Calculated properties

Formula; Space group; Case; observed; Functional; Calculated Eg [eV]
fcc Au; -; -; band gap 0 eV (a metal, no gap); vdW-DF2; 0.0
SnSi5C6; P3m1, #156; ε_biax = -1.5% in the (10-10) plane; -; HSE06@PBE; 1.6